When Zr5In2Ge2 [Cmce] is calculated with r2SCAN, the field gradient Vzz (In) is 13.8 ×10²¹ V/m², the field gradient's asymmetry (In) is 0.13, the quadrupole coupling size (In) is 258 MHz, the highest NQR line (In) is 43.0 MHz, the field gradient Vzz (Ge) is 6.24 ×10²¹ V/m² and the field gradient's asymmetry (Ge) is 0.11.
We ran r2SCAN on ScPtAl2 [Cmcm] and found that its interband ε2 (3 eV) is 12 and its interband ε2 (5 eV) is 10.